DFT results

According to GGA-PBEsol, Ba4AsO6 (R-3c) has an elastic stiffness constant C44 of 30.11 GPa, a polycrystalline Poisson's ratio ν (Hill average) of 0.295, a longitudinal sound velocity vl (polycrystalline) of 4.497 km s⁻¹, a polycrystalline shear wave velocity of 2.423 km s⁻¹ and a Debye temperature from elastic wave velocities of 311.6 K.
According to PET-OMat-S (machine-learned potential), tetragonal intermetallic Sr2CoPd3Zn4 (P-4m2) has an elastic stiffness constant C44 of 22.16 GPa, a polycrystalline Poisson's ratio ν (Hill average) of 0.375, a longitudinal sound velocity vl (polycrystalline) of 3.740 km s⁻¹, a polycrystalline shear wave velocity of 1.673 km s⁻¹ and a Debye temperature from elastic wave velocities of 207.7 K.
At the GGA-PBEsol level, tetragonal Ge2Sn2STe3 (P4/mmm) shows an elastic stiffness constant C44 of 13.22 GPa, a polycrystalline Poisson's ratio ν (Hill average) of 0.272, a longitudinal sound velocity vl (polycrystalline) of 3.868 km s⁻¹, a polycrystalline shear wave velocity of 2.167 km s⁻¹ and a Debye temperature from elastic wave velocities of 240.3 K.
At the PBEsol+U level, tetragonal Cd2SeO (P-4m2) shows an elastic stiffness constant C44 of 14.16 GPa, a polycrystalline Poisson's ratio ν (Hill average) of 0.408, a longitudinal sound velocity vl (polycrystalline) of 3.731 km s⁻¹, a polycrystalline shear wave velocity of 1.472 km s⁻¹ and a Debye temperature from elastic wave velocities of 179.8 K.